DFT results

Zr adsorbed on free-standing single-layer 2H-MoTe₂ / HSE / stable charge state, max.: 2 e / lowest accessible stable charge state q: -1 e
cubic CdMg₃Te₄ in No. 215, Ga on the Mg site (GaMg), atomically ordered alloy / HSE (remark: this method missed its lab check) / most positive stable charge: 1 e / lower end of the stable charge-state range: -1 e
tetragonal Al₂SbAs in No. 115, Ta on the Al site (TaAl), atomically ordered alloy / DD-RSH-CAM (remark: a charge may not be stable) / most positive stable charge: 2 e
macedonite (lead titanate), Li on the Pb site (LiPb) / r2SCAN with HSE06 band edges (remark: this method missed its lab check) / most positive stable charge: 0.00 e / lower end of the stable charge-state range: -1 e
GaAlSb2 in P-4m2, Zr on Ga's site, an ordered alloy / DD-RSH-CAM (remark: this method missed its lab check) / most positive stable charge: 1 e / lower end of the stable charge-state range: 0.00 e
rhombohedral barium titanate, Mn on the Ti site (MnTi) / HSE (remark: a charge may not be stable; this method missed its lab check) / most positive stable charge: 3 e
luzonite Ga3AlAs4 in P-43m, S on As's site, an ordered alloy / HSE (remark: this method missed its lab check) / most positive stable charge: 1 e / lower end of the stable charge-state range: 0.00 e
monoclinic arsenic triselenide (As₂Se₃) in No. 12, Pd interstitial defect (Pdᵢ) / HSE (remark: a lower state may be missing; a further charge may be stable; a charge may not be stable; this method missed its lab check) / most positive stable charge: 2 e / lower end of the stable charge-state range: 0.00 e
CuAu-ordered GaAlAs2 in P-4m2, Rh on Al's site, an ordered alloy / DD-RSH-CAM (remark: a charge may not be stable) / most positive stable charge: 2 e / lower end of the stable charge-state range: -2 e
Dy2O3 in Ia-3, no. 206, Co substitutional on Dy, Wyckoff 8a site, 6-fold coordinated by O, mean neighbour distance 2.28 Å / HSE (remark: a charge may not be stable; a further charge may be stable; this method missed its lab check) / most positive stable charge: 2 e / lower end of the stable charge-state range: -2 e
orthorhombic tantalum(V) nitride, F interstitial defect (Fᵢ) / r2SCAN with HSE06 band edges (remark: a lower state may be missing; the guest may have taken a host atom's site; a further charge may be stable) / most positive stable charge: 5 e
orthorhombic Sb2Se3 in Pnma, interstitial O / HSE (remark: a lower state may be missing; this method missed its lab check) / most positive stable charge: 2 e / lower end of the stable charge-state range: -2 e
PbZrO3 in Pbam, Fe on Zr's site / r2SCAN with HSE06 band edges (remark: a further charge may be stable; this method missed its lab check) / most positive stable charge: 3 e
ScAl7N8 in Cm, Pt on Sc's site, an ordered alloy / DD-RSH-CAM (remark: the carriers may be the host's own; a charge may not be stable; a further charge may be stable) / most positive stable charge: 3 e
clausthalite (PbSe), Er on the Pb site / HSE (remark: a further charge may be stable; this method missed its lab check) / most positive stable charge: 1 e / lower end of the stable charge-state range: 0.00 e
InAl3As4 in P-43m, Au on In's site, an ordered alloy / DD-RSH-CAM (remark: a lower state may be missing) / most positive stable charge: 1 e